DD-PBE0 on HSE06 geometries run on monoclinic HfO2 in P2_1/c, no. 14, sulfur replacing oxygen paired with the copper interstitial, charge +2, spin 1/2, on the O site with 3 Hf at a mean 2.08 Å, about C1 symmetry, nucleus: Cu with 3 O at 1.91 to 1.95 Å, 1 S at 2.25 Å and 2 Hf at 2.60 to 2.61 Å, part of the defect and with the most spin (remark: transition-metal guests' couplings missed their lab check; much of the isotropic part may be the PAW potential's error; the orbital term is left out, and may be large) finished: isotropic hyperfine coupling constant a_iso for ⁶³Cu = -357 MHz
HSE06 run on B4 ZnO, copper replacing zinc paired with nitrogen replacing oxygen, charge -1, spin 1/2, about C3v symmetry, nucleus: Cu with 1 N at 1.87 Å and 3 O at 2.04 Å, part of the defect and with the most spin (remark: transition-metal guests' couplings missed their lab check; much of the isotropic part may be the PAW potential's error; the orbital term is left out, and may be large) finished: isotropic hyperfine coupling constant a_iso for ⁶³Cu = 6.02 MHz
HSE06 run on Ge-I, copper substitutional, at the measured lattice, charge -1, spin 1, about C3v symmetry, nucleus: Cu with 4 Ge at 2.31 to 2.35 Å, part of the defect and with the most spin (remark: transition-metal guests' couplings missed their lab check; the ground state is unsure; probably depends on the cell's size; sensitive to the k-mesh; much of the isotropic part may be the PAW potential's error; rough, as it's sensitive to the k-mesh; the orbital term is left out, and may be large) finished: isotropic hyperfine coupling constant a_iso for ⁶³Cu = -41.4 MHz
r²SCAN on HSE06 geometries run on BN in F-43m, no. 216, copper replacing boron, charge -1, spin 1/2, about Cs symmetry, nucleus: Cu with 4 N at 1.81 to 1.82 Å, part of the defect and with the most spin (remark: transition-metal guests' couplings missed their lab check; much of the isotropic part may be the PAW potential's error; the orbital term is left out, and may be large) finished: isotropic hyperfine coupling constant a_iso for ⁶³Cu = -161 MHz